formula, space group, case, functional, result
Si2CGe, P3m1, under biaxial strain of +1.6% in the (0001) plane, HSE06, density of states N(E) averaged over approximately EF ± 0.2 eV 0.118 states/eV per atom
Lu2SnN, R-3m, -, r²SCAN+D3(BJ), density of states N(E) averaged over approximately EF ± 0.2 eV 0.232 states/eV per atom; mean Fermi speed 6.736 10⁵ m/s
BaMgAg2, R-3m, -, HSE06, density of states N(E) averaged over approximately EF ± 0.2 eV 0.472 states/eV per atom; mean Fermi speed 7.053 10⁵ m/s
LaRhBN, P4/nmm, -, HSE06, density of states N(E) averaged over approximately EF ± 0.2 eV 0.165 states/eV per atom
CaAu2As2, I4/mmm, -, r²SCAN, density of states N(E) averaged over approximately EF ± 0.2 eV 0.306 states/eV per atom; direction-averaged ωp 4.180 eV; ab-plane unscreened plasma frequency 3.377 eV; ωp ∥ c 5.440 eV; (ρλ)_avg over directions 20.19 10⁻¹⁶ Ω m²; ρ0λ within the basal plane 29.34 10⁻¹⁶ Ω m²
Ti4GeC2Sb, P-6m2, -, OFR2, density of states N(E) averaged over approximately EF ± 0.2 eV 0.555 states/eV per atom
IrIn2, C2/m, under biaxial strain of +4.5% in the (001) plane, HISS, density of states N(E) averaged over approximately EF ± 0.2 eV 0.345 states/eV per atom; elastic strain energy 32.82 meV/atom; average in-plane stress (σxx + σyy)/2 (tensile > 0) 5.021 GPa
MgZnGaAl2, I4mm, -, PBEsol+D3, density of states N(E) averaged over approximately EF ± 0.2 eV 0.227 states/eV per atom
NbGe, P63/mmc, -, TM, density of states N(E) averaged over approximately EF ± 0.2 eV 0.894 states/eV per atom; mean Fermi speed 4.451 10⁵ m/s
BaIr2O6, P-31m, -, r²SCAN+SOC, density of states N(E) averaged over approximately EF ± 0.2 eV 0.234 states/eV per atom
VAgGa2, P4/mmm, -, HISS+SOC, density of states N(E) averaged over approximately EF ± 0.2 eV 0.276 states/eV per atom
Sr2AgAl, Fm-3m, using the Sr2AgZn cell parameters, LDA, density of states N(E) averaged over approximately EF ± 0.2 eV 0.719 states/eV per atom; mean Fermi speed 4.284 10⁵ m/s